DFT results

Calculations on cation–anion codoped Pca2₁ HfO2 (Gd on 12.5% of cation sites, F on 6.25% of anion sites) (at zero stress, single quasirandom Hf28Gd4O60F4 supercell without domain walls, tensor axes: 1 long axis, 3 along P (P = 0 in fluorite)) with r2SCAN meta-GGA (remark: not checked against measurements) yield a piezoelectric constant e33 of -1.09 C/m², a piezoelectric constant e31 of -1.31 C/m², a piezoelectric constant e32 of -1.15 C/m², a piezoelectric constant e15 of -0.19 C/m² and a piezoelectric constant e24 of 0.63 C/m².